{"compound": "AgTaO3", "space_group": "Pm-3m", "method": "BLYP", "electron effective mass [m₀]": 0.35}
{"compound": "Ca2 N3 P1", "space_group": "No. 64", "method": "optPBE-vdW", "electron effective mass [m₀]": 0.62}
{"compound": "C4H12CuN2O4", "space_group": "No. 14", "method": "HSE06+D3", "remark": "doubtful: two programs disagree under rVV10", "electron effective mass [m₀]": 5.15}
{"compound": "Au1 Cu2 Fr1 S2", "space_group": "No. 12", "method": "BEEF-vdW", "electron effective mass [m₀]": 0.45}
{"compound": "Ba1 Cl6 Te1", "space_group": "No. 5", "method": "AM05", "electron effective mass [m₀]": 0.57}
{"compound": "strontium orthovanadate (Sr3V2O8)", "space_group": "No. 12", "method": "r2SCAN", "remark": "doubtful", "electron effective mass [m₀]": 2.21}
{"compound": "Mo1 S1 Se3 W1", "space_group": "No. 6", "system": "-0.8% uniaxial strain along [010]", "method": "mBJ", "remark": "doubtful", "electron effective mass [m₀]": 0.68}
{"compound": "orthorhombic barium indate", "system": "-0.5% biaxial strain in the (001) plane", "method": "r2SCAN", "electron effective mass [m₀]": 0.28}